Computed values

compound	symmetry	case	functional	remark	result
bulk solid LiF	Fm-3m	etch reaction LiF(s) + 2 CO(g) → LiF(CO)2(g)	rev-vdW-DF2//r2SCAN+rVV10	only r2SCAN+rVV10 has a lab check's verdict	overall reaction energy per atom removed 2.03 eV
amorphous In-Zn oxide (In:Zn = 1:1)	-	O atom (bonded to 2 In and 1 Zn at 2.02 to 2.22 Å), defect-free, quenched sample 3	LAK on r2SCAN geometries	such values missed their lab check; a learned potential made the glass	quadrupole coupling C_Q of ¹⁷O 2.05 MHz
monoclinic HfO2	P21/c	C on O's site next to Zr on Hf's site, charge -2, on the O site with 4 Hf at 2.14 to 2.25 Å, atom: Hf with 6 O at 2.08 to 2.31 Å and 1 C at 2.10 Å, 2.1 Å from the defect	PBEsol ΔSCF on r2SCAN geometries	such values missed their lab check, which had only other elements; the frozen core may make Hf's shifts 10 to 20% too large	core-level Hf 4f binding-energy shift (relative to the perfect crystal) -1.33 eV
polar orthorhombic HfO2 with Ce substituting for 6.25% of the cations	-	film orientation (001), biaxial strain -1%, alloy model: one Hf30Ce2O64 SQS, domain state: single, tensor axes: 1 = long axis, 3 = P direction from the fluorite reference	PBEsol	not checked against measurements	piezoelectric constant d33,f of a clamped film (along its normal) -2.85 pm/V
substitutional Al at the Ni site 1.7 Å below the Ni/Si-terminated NiSi(111) surface	-	indexed with b < a < c	BEEF-vdW on rescaled rev-vdW-DF2 geometries	the same calculation in rev-vdW-DF2 missed its lab check on pure metals; metastable, as a structure with a displaced host atom lies lower	substitution energy (Al taken from solid Al, Ni returned to ferromagnetic solid Ni) 1.43 eV; segregation energy (from the like site 4.0 Å deep, negative if this site is favored) -0.35 eV
InGaZnO4	P2/m	interstitial H next to interstitial O, with its cations ordered, in its lowest form at each charge	HSE06	not checked against measurements	lowest principal value of the elastic dipole (positive if it expands the crystal) (charge -1, Fermi level at the valence band top) 10.0 eV; middle principal value of the elastic dipole (positive if it expands the crystal) (charge -1, Fermi level at the valence band top) 17.6 eV; highest principal value of the elastic dipole (positive if it expands the crystal) (charge -1, Fermi level at the valence band top) 20.1 eV
MoO2F2 adsorbed on Mo(110) with an H precoverage of 10.7 nm⁻²	-	supercell area of 1.12 nm²	RPBE//rev-vdW-DF2	the same calculation in rev-vdW-DF2 missed its lab check on clean surfaces; it may split as it lands	change in adsorption energy from the clean surface (positive if weaker) 0.59 eV
zinc-blende BP	F-43m, No. 216	F replacing P (F_{P})	HSE06	-	highest stable charge 1 e; lowest stable charge -1 e
gas-phase reaction MoOF4 → MoOF3 + F	-	-	a collision-limit estimate on PBE0-D3(BJ) with Lindemann falloff	not checked against measurements	log10 of an upper bound on the rate constant in s⁻¹ (300 °C, in 100 Pa of N2) -19.6
polar Pca2₁ HfO2 with cation-site fractions of 6.25% La and 6.25% Ta	-	film orientation (001), biaxial strain +2%, alloy model: one Hf28La2Ta2O64 SQS, domain state: single, tensor axes: 1 = long axis, 3 = P direction from the fluorite reference	PBEsol	not checked against measurements	elastic constant C44 80 GPa; elastic constant C55 60 GPa; elastic constant C66 96 GPa
TS2 for Si–O bond cleavage in Si(OH)3-OSi(OH)3 (SiO2 cluster model) by aqueous H2PO4⁻	-	3 further explicit waters, etchant at 1 mol/L, associative path; at this point: Si-O breaks and H transfer	ωB97M-V/SMD//B3LYP-D4	-	Si-O Wiberg bond order (bond to the leaving group) 0.39; intrinsic atomic orbital charge on the central Si 1.89 e; intrinsic atomic orbital charge on the leaving O -0.92 e
ZrCl4 + CH3 → ZrCl3 + CH3Cl (abstraction, gas phase)	-	-	r2SCAN-D4//ωB97X-D3(BJ)	the same calculation in ωB97M-V missed its lab check on transition metals' reaction enthalpies	reaction enthalpy at 298 K 146.5 kJ/mol
the gas-phase dissociation CH2SiMe3 → CH3Si(CH2)CH3 + CH3	-	parent molecule: trimethylsilylmethyl radical	ωB97M-V//ωB97X-D3(BJ)	not checked against measurements	bond dissociation energy at 0 K 2.31 eV
dissociative (e,2e) reaction of gas-phase TiOBr2 leading to neutral TiOBr and the Br⁺ ion	-	-	r2SCAN-D4//ωB97X-D3(BJ)	not checked against measurements	thermochemical threshold energy at 0 K 15.92 eV
the reaction RhH(PF3)* → Rh(PF3)* + H* on Rh(111)	-	-	rev-vdW-DF2	-	Rh-H distance in the transition state (breaking bond) 2.30 Å; magnitude of the transition state's imaginary frequency (rigid slab) 297 cm-1; net Bader charge on the adsorbate in the transition state -0.15 e; zero-point correction to the forward barrier -0.06 eV
aqueous Si-N scission with HF as the etching species (Si(OH)3-NHSi(CH3)3 cluster for SiCN)	-	1 M etchant, 3 more waters treated explicitly, associative channel	r2SCAN-D4/SMD//B3LYP-D4	this method missed its lab check; the change with temperature is unreliable; ωB97M-V's Si-N barriers are far below those from measured etch rates	log10 of the Eyring rate per bond in s⁻¹ (80 °C, 1 mol/L of etchant) 8.6
SiH3N(CH3)2 adsorbed on Si-terminated Mo5Si3(110)	-	-	r2SCAN+rVV10//rev-vdW-DF2	the same calculation in rev-vdW-DF2 missed its lab check; some starts fell apart, so it may be short-lived	adsorption energy (negative if bound) -1.64 eV; formation energy (against CH4(g), NH3(g), SiH4(g) and H2(g)) 0.21 eV
*HCOO → *HCO + *O over Ir(211)	-	-	rev-vdW-DF2	not checked against measurements	reaction energy (each species adsorbed separately) 0.02 eV
oxidation of the Si-Si bond in the silicon cluster model Si(SiH3)2(OH)-SiH3 by aqueous H2O2/HF	-	one-step oxidation by 1 molar preassociated etchant with 3 added explicit waters	B3LYP-D4/C-PCM	this method missed its lab check	Gibbs energy rise at 25 °C (between the two points that set ωB97M-V's barrier) 96.0 kJ/mol
one Pd atom on freestanding graphene with a single C vacancy surrounded by 3 substitutional N atoms in place of its rim atoms	-	adatom at its binding site	r2SCAN+rVV10	-	Bader charge of Pd 0.54 e; Hirshfeld moment of Pd 0.66 μB; net spin moment 1 μB; shortest Pd-N distance 2.09 Å
the aqueous cleavage of the Si-O bond of Si(NH2)2(OH)-OSiH3 (a cluster model of silicon oxynitride) by F⁻	-	3 further explicit waters, etchant at 1 mol/L, associative path	ωB97M-V/SMD//B3LYP-D4	this method missed its lab check	Gibbs energy of the reactant complex relative to the separated reactants (25 °C) 26.1 kJ/mol; Gibbs energy of the first transition state relative to the separated reactants (Si-F forms, 25 °C) 56.4 kJ/mol; Gibbs energy of the intermediate relative to the separated reactants (adduct, 25 °C) 29.3 kJ/mol; Gibbs energy of the second transition state relative to the separated reactants (Si-O breaks, 25 °C) 67.7 kJ/mol; Gibbs energy of the product complex relative to the separated reactants (25 °C) 15.4 kJ/mol
H-Si(110) surface with each top Si atom singly terminated	-	etch step (*Si)(*SiH)2SiH + CF2(g) → (*Si)(*SiH)SiH-CF2-*SiH (CF2 inserting into the Si-Si chain bond), cell area 1.25 nm²	transition-state theory on HSE06-D3(BJ)//r2SCAN+rVV10 with a CCSD(T) cluster correction	r2SCAN+rVV10 missed its lab check on barriers	log10 of the rate of crossing the barrier in s⁻¹ (from the gas at 1 Torr, per free site, 25 °C) -12.1; log10 of the rate of crossing the barrier in s⁻¹ (from the gas at 1 Torr, per free site, 250 °C) -6.4; log10 of the rate of crossing the barrier in s⁻¹ (from the gas at 1 Torr, per free site, 600 °C) -3.2; log10 of the rate constant of crossing the barrier in s⁻¹ (from the adsorbed state, 25 °C) -3.3
monoclinic Ga2O3	-	Ni at an interstitial site (Ni_{i})	DD-RSH-CAM	a lower state may be missing; a further charge may be stable; this method missed its lab check	lowest stable charge 0.00 e
In-Ga-Zn oxide (amorphous, 4:2:3 metal atomic ratio)	-	O atom (neighbours Ga at 1.88 Å (which has 4 O), In at 2.05 Å (5 O), In at 2.06 Å (5 O); 2.43 Å from the defect) at an O vacancy (charge 0; the missing O was bonded to 3 In and 1 Zn; nearest metals Zn at 1.8 Å, In at 2.1 Å, In at 2.6 Å, In at 2.7 Å and Ga at 3.1 Å), broadened by 1 eV, energy scale aligned to the experimental peak of ZnO	r2SCAN with half a core hole	such values missed their lab check; a learned potential made the glass	peak energy of the O K-edge absorption (5th of 5 peaks) 542.9 eV